Calculated properties

Crystal & Space group & System & Theory & Remark & Result \\
\hline
SnGe & P63mc & (10-10) surface, 3.7 Å film, hydrogen-capped & PBE & - & CBM depth below vacuum 3.48 eV \\
HfSSe & Cm & sheet, 2 layers & PBE+D3(BJ) & - & CBM depth below vacuum 5.08 eV \\
Ga2Sc2Li & P4/mbm, No. 127 & (100)-oriented surface, 10.3 Å thick film & PBE & - & computed bandgap 0.00 eV \\
NbCsO3 & Pm-3m, No. 221 & - & MACE-MPA-0 (machine-learned potential) & - & Voigt–Reuss–Hill shear modulus 100.2 GPa; VRH-averaged elastic modulus E 248.9 GPa; elastic tensor component C11 296.0 GPa; elastic tensor component C12 93.40 GPa; elastic tensor component C44 99.40 GPa; Poisson's ratio (Voigt–Reuss–Hill average) 0.242 \\
Al4In3P3As4 & R3m, No. 160 & Si at the P position (site 3 of 3), 1 out of 12 & r2SCAN+D3(BJ) & doubtful & computed maximum gap around the Fermi energy 1.257 eV \\
rutile GeO2 & P42/mnm & (001) surface, 4.3 Å film & r²SCAN & - & E_surf 2.55 J/m² \\
GaInCu2O4 & P-3m1, No. 164 & - & PBE & - & average volume per atom 12.8 Å³/atom \\
ordered Mg2Si0.5Ge0.5 & R-3m, No. 166 & (11-20)-oriented surface, 4.5 Å thick film & HSE06 & - & computed bandgap 0.90 eV \\